First-principles data

Within rev-vdW-DF2 on r2SCAN+rVV10 geometries, the reaction Si-N + H2 → Si-H + H-N of one molecule with one Si-N bond in amorphous Hf2Si2O5N2 (at the bond with the lowest transition state found) (remark: barely checked against measurements; a learned potential made the glass; probably about 0.2 eV too low, to judge by coupled cluster on molecules; the search is unsure in glasses with a metal; the attacked bond doesn't fully break; a higher saddle may lie on the way) is found to have a barrier height from the molecule's lowest-energy configuration adjacent to the bond of 1.26 eV.